Calculated properties

Formula; Symmetry; System; Method; Remark; Density of states within about 0.2 eV of the Fermi energy [states/eV per atom]; Average vF [10⁵ m/s]
B11 AgTi; P4/nmm; P = 1.5 GPa; vdW-DF2; doubtful; 0.545; 3.329